DFT results

Calculations on the niobium oxide Nb2O5 in Pbam with HSE06@PBE yield a theoretical energy gap of 4.53 eV. Measurements on Nb2O5 (phase not stated) find a band gap of 3.4 eV (approximate).
Calculations on Ti4B3C in Pm (+1.6% biaxial strain in the (001) plane) with PBE yield a unit-cell parameter a of 4.610 Å, a b lattice parameter of 3.032 Å, a c-axis lattice parameter of 6.019 Å, a mass per unit volume of 4.656 g/cm3, an average distance from each atom to its closest neighbor of 2.059 Å and a distance from boron to the closest atom in its first coordination shell of 1.777 Å.